Computed values

formula	symmetry	system	functional	result
magnesium oxide (MgO)	P4/mmm, no. 123	-	rev-vdW-DF2	highest zone-centre vibration of the computed cell 649.9 cm⁻¹
ordered Si0.5Ge0.5	Fm-3m, no. 225	-	MACE-MPA-0 (machine-learned potential)	highest zone-centre vibration of the computed cell 244.8 cm⁻¹
intermetallic MnFe2Al	I4/mmm, no. 139	biaxially strained by -0.75% in the (100) plane	SevenNet-l3i5 (machine-learned potential)	highest zone-centre vibration of the computed cell 414.6 cm⁻¹; energy relative to the unstrained cell 1.423 meV/atom; mean in-plane stress, positive in tension -2.692 GPa
ordered Mg0.5Hg0.5Te	Fd-3m, no. 227	-	PET-MAD-S 1.6 (machine-learned potential)	highest zone-centre vibration of the computed cell 208.5 cm⁻¹; energy relative to the P4/mmm order 42.89 meV/atom